An O atom (bonded to 1 In and 3 Ga; to 3 Ga without the defect; 2.63 Å from the defect) at an O vacancy (charge +2; the missing O was bonded to 2 In and 2 Ga; nearest metals Ga at 2.0 Å, Ga at 2.3 Å, In at 2.5 Å, In at 2.5 Å and Ga at 3.0 Å) in amorphous phase of InGaZnO4 (3 K/ps quench) was studied in LAK on r2SCAN geometries (remark: such values missed their lab check; a learned potential made the glass), where its quadrupole coupling C_Q of ¹⁷O equals 1.75 MHz.